Computed values

With a mean-field microkinetic model on rev-vdW-DF2 (worse than guessing on published processes), we obtain for the thermal ALD cycle MoO$_2$Br$_2$ / purge / NH$_3$ / purge for Mo on Mo(321) (doses: 10 Pa for 2 s then 100 Pa for 10 s, with 5 s purges) (remark: this model missed its lab check; every site acts as a step edge in the model; saturation is unsure, as dense layers rebuild the surface; no growth of Mo, with solid MoN favoured; that may be false, as this functional puts deposition too far uphill) a net Mo growth per cycle (100 °C) of 0.00 atoms/nm².
Calculations on thermal atomic layer deposition of MoSi$_2$ from Mo(C$_6$H$_6$)$_2$, followed by SiCl$_4$ and then H$_2$, on the Si-terminated (112) surface of tetragonal MoSi$_2$ (doses: 10 Pa for 2 s then 100 Pa for 10 s then 100 Pa for 10 s, with 5 s purges) with a mean-field microkinetic model on optB88-vdW//rev-vdW-DF2 (worse than guessing on published processes) (remark: this model missed its lab check; the model has no sink for the precursor's carbon, so any that stays limits growth; no growth of MoSi2; that may be false, as this functional puts deposition too far uphill; the lack of growth may be false, as a ligand can't leave in the model) yield a net Mo growth per cycle (100 °C) of 0.00 atoms/nm² and a net Si growth per cycle (100 °C) of 0.00 atoms/nm².
Calculations on thermal ALD of Mo3Si on Si-terminated Mo3Si(110) from Mo((CH3)3CN)2(N(CH3)2)2, then SiH3CH3 (doses: 10 Pa for 2 s then 100 Pa for 10 s, with 5 s purges) with a mean-field microkinetic model on r2SCAN+rVV10//rev-vdW-DF2 (worse than guessing on published processes) (remark: this model missed its lab check; growth from the precursor alone may be false; the model has no sink for the precursor's carbon, so any that stays limits growth; saturation is unsure, as dense layers rebuild the surface; no growth of Mo3Si, with solid SiC favoured; that may be false, as this functional puts deposition too far uphill; the precursor alone deposits more if its residues can form a compound; not yet steady) yield a net Mo growth per cycle (400 °C) of 0.0064 atoms/nm² and a net Si growth per cycle (400 °C) of 0.013 atoms/nm².